a-SiO₂ (1 OH per 6 Si, Si₃₆O₇₅H₆ supercell), reaction Si-OH + CH3OH → Si-OCH3 + H2O of one molecule with one Si-OH bond, at one 1.61 Å bond picked as typical, with the attacked Si bonded to 4 O, and the leaving O to 1 H and 1 Si at an angle of 127° to the bond | PBE0-D3(BJ) on r2SCAN+rVV10 geometries (remark: the glass is a bond-switching model; the highest of 2 saddles; a higher saddle may lie on the way) | calculated gap of the cell at Γ (at the transition state) 6.98 eV
molybdenum disilicide (I4/mmm), manganese diffusion by exchange with a vacancy, on Mo's site, paired with a vacancy of Mo | optB86b-vdW on r2SCAN geometries | magnetic moment of Mn (at the transition state) 0 μB
intermediate in the aqueous cleavage of the Si-O bond of Si(CH3)2(OH)-OSi(OH)3 (a cluster model of a low-k organosilicate) by F⁻, 3 further explicit waters, etchant at 1 mol/L, associative path; at this point: adduct | B3LYP-D4/C-PCM | Si-O distance (bond to the leaving group) 1.678 Å | Si-F distance (new bond) 1.848 Å | angle between the new bond and the bond to the leaving group 87 degrees
amorphous In-Ga-Zn oxide (In:Ga:Zn = 1:2:1), Ga atom (bonded to 4 O and 1 H; to 4 O without the defect; 1.81 Å from the defect) at interstitial H (charge -1; as H on metal; nearest metals In at 1.7 Å, Ga at 1.8 Å, Ga at 2.5 Å, Zn at 3.1 Å and Ga at 3.4 Å) | HSE06 on r2SCAN geometries (remark: such values missed their lab check; a learned potential made the glass; usually not the lowest form at this charge; includes a lasting rearrangement of the glass) | quadrupole coupling C_Q of ⁷¹Ga 18.8 MHz
Pd at the Σ19 (331)[1-10] symmetric tilt grain boundary in fcc Cu, substituting for Cu on the boundary plane, one solute atom per 1.11 nm² | r2SCAN meta-GGA (remark: this method missed its lab check) | segregation energy from a substitutional site in bulk Cu (negative if bound) -0.15 eV
HfSiO4 (I41/amd), Al on Si's site next to interstitial H, charge -1, spin 1/2, about C1 symmetry, nucleus: Al with 4 O at 1.73 to 1.75 Å and 1 H at 1.93 Å, part of the defect, 1.93 Å from the atom with the most spin | DD-PBE0 on HSE06 geometries (remark: this charge is never the stable one; the isotropic part lacks core polarization) | isotropic ²⁷Al hyperfine coupling a -26.1 MHz | axial ²⁷Al hyperfine coupling b (A∥ = a + 2b) 2.39 MHz
P diffusion in bulk bcc Mo | DFT (PBEsol) (remark: the same calculation in r2SCAN missed its lab check) | migration barrier of the pair of substitutional P and a vacancy on Mo sites 1.21 eV | migration barrier of the P interstitial or interstitialcy 0.30 eV
a single V adatom at a close-packed step of V(110) | RPBE (remark: the same calculation in r2SCAN+rVV10 missed its lab check on metal adatoms; the program warned about an electronic state; functionals disagree on its spin) | adsorption energy at the step's foot, from the free atom (negative if bound) -4.649 eV